KMnCl3 (I4/mcm), S substituting for Cl (2-fold site), 1 in 24 | r2SCAN+rVV10 | total spin moment m_s of the cell: 1 μ_B | largest on-site spin moment: 4.484 μ_B
monoclinic ordered CdS0.75Te0.25 (Pm, no. 6), neutral Cd vacancy (VCd) (site 2 of 4), 32-atom cell | r²SCAN (remark: doubtful) | total spin moment m_s of the cell: 0.306 μ_B | largest on-site spin moment: 0.054 μ_B
scheelite lutetium orthovanadate, Pb dopant on a vanadium site (Pb(V)), 1 in 4 | PBEsol | total spin moment m_s of the cell: 1 μ_B | largest on-site spin moment: 0.127 μ_B
stannite Cu2CdSiTe4, Hf dopant on a Cd site (HfCd), 1 in 4 | r2SCAN+rVV10 (remark: doubtful) | total spin moment m_s of the cell: 0.184 μ_B | largest on-site spin moment: 0.103 μ_B
rhombohedral Ca3MnNiO6 (R-3c, no. 167), neutral Ni antisite on the Mn site (NiMn), 44-atom cell | r²SCAN (remark: not the ground state) | total spin moment m_s of the cell: 17 μ_B | largest on-site spin moment: 2.584 μ_B
SrS3 (Aea2), Lu substituting for Sr, 25% Lu | PBEsol+D3(BJ) (remark: doubtful: the moment doesn't fit the electron count, so bands are partly filled on this k-mesh) | total spin moment m_s of the cell: 0.698 μ_B | largest on-site spin moment: 0.204 μ_B
cubic K2NaCoN6O12 (Fm-3, no. 202), neutral N vacancy (VN), 44-atom cell | PBEsol+SOC | total spin moment m_s of the cell: 1.001 μ_B | largest on-site spin moment: 0.404 μ_B | maximum absolute local orbital moment: 0.000 μ_B
rhombohedral CaMgSc4O8 (R3m, no. 160), Ti dopant on a Sc site (TiSc) (4-fold site), 1 in 16 | PBEsol+SOC | total spin moment m_s of the cell: 0.998 μ_B | largest on-site spin moment: 0.676 μ_B | maximum absolute local orbital moment: 0.019 μ_B
triclinic InTeH (P1, no. 1), Zr dopant on an In site (ZrIn) (site 2 of 2), 1 in 8 | LMBJ | total spin moment m_s of the cell: 1 μ_B | largest on-site spin moment: 0.568 μ_B
trigonal Sc2H2ClBr3 (P3m1, no. 156), Se dopant on a Br site (SeBr) (site 3 of 3), 1 in 12 | optB88-vdW (remark: doubtful: the moment doesn't fit the electron count, so bands are partly filled on this k-mesh) | total spin moment m_s of the cell: 0.782 μ_B | largest on-site spin moment: 0.335 μ_B
zinc-blende mercury selenide (F-43m, no. 216), Ni dopant on a Hg site (NiHg), 1 in 16 | SCAN+rVV10 | total spin moment m_s of the cell: 2.074 μ_B | largest on-site spin moment: 1.223 μ_B
rhombohedral Mg2PbMnO6 (R3, no. 146), neutral Mg vacancy (VMg) (site 2 of 2), 40-atom cell | LDA+U | total spin moment m_s of the cell: 10 μ_B | largest on-site spin moment: 2.936 μ_B